PBEsol gives the (100) facet of tetragonal Cd1 Si3 Sr1 (No. 107) (4.6 Å film) a work function of 3.78 eV. PBEsol gives a film with its surfaces parallel to the (0001) planes of Fe3 Ni2 (about 8 Å thick ({111} on the underlying cubic axes)) a work function of 3.92 eV. r²SCAN+rVV10 gives the (110) facet of tetragonal C3 Nb1 Ta1 Ti1 (No. 107) (6.7 Å film) a work function of 3.60 eV. PBE+D3(BJ) gives a free-standing 2D crystal of orthorhombic Mo1 Nb1 Se4 (No. 59) (1 layer) a work function of 5.44 eV. PBE predicts that the (010) facet of monoclinic In1 N4 Sc1 Y2 (No. 8) (5.1 Å film) has a work function of 3.85 eV. r2SCAN gives the (0001) facet of hcp Tb (No. 194) (5.6 Å film) a work function of 3.75 eV. Experiment gives Tb (hcp, P63/mmc) a work function of 3.09 eV (photoelectric). PBEsol gives the (010) surface of Ga (Cmce) (7.6 Å film) a work function of 4.43 eV. Experiment gives Ga (Cmce) a work function of 4.19 eV. PBEsol predicts that an I substitutional on Se in a sheet of Ge1 Pt1 S2 Se2 (1 in 12) (remark: doubtful) has a work function of 4.89 eV. PBE gives the (10-10) facet of hexagonal Hf1 N1 (No. 194) (10.8 Å film) a work function of 3.13 eV. Experiment gives Hf1 N1 (Fm-3m) a work function of 3.7 eV. PBEsol gives the (001) surface of pyrite-type SiP2 (Pa-3) (8.5 Å film) a work function of 4.98 eV. PBE predicts that the (010) facet of orthorhombic Mo1 Ta1 W1 (No. 42) (6.9 Å film) has a work function of 4.77 eV. PBEsol predicts that the (0001) facet of beta-MoSi2 (6.6 Å film) has a work function of 4.28 eV. Experimentally, MoSi2 (I4/mmm) has a work function of 4.73 eV.